Computed values

compound, theory, remark, formation energy w.r.t. CH₄(g) + H₂(g) [eV]
cyclo-C(CHC)CHCHCHCH adsorption structure on Ru(10-11), optB88-vdW//rev-vdW-DF2, the same calculation in rev-vdW-DF2 missed its lab check, 5.42